DFT results

HSE06 hybrid DFT run on interstitial O in the near-interface region of the SiO2/GaN(1-100) system, 5.4 Å into the GaN from interface 1, bonded to 4 Ga at charge +2, bonded to 1 Ga + 1 N at charge 0 (remark: one site in one model; includes a wider rearrangement of the stack; the defect moves or rebonds away from this site; this method missed its lab check) finished: ε(+1/0) − E_VBM, a-SiO2 = 2.30 eV, trap level (+1/0) below EC of a-SiO2 = 5.17 eV
HSE06 hybrid DFT run on O-vacancy defect near the SiO2/Si0.75Ge0.25(001) interface, Si0.75Ge0.25 strain-free, interface 1, depth 3.1 Å into a-SiO2, 2 silicon neighbors (remark: one site in one model; one charge is only metastable; not converged with the cell's size; this method missed its lab check) finished: ε(+2/0) − E_VBM, a-SiO2 = 2.69 eV, trap level (+2/0) below EC of a-SiO2 = 4.78 eV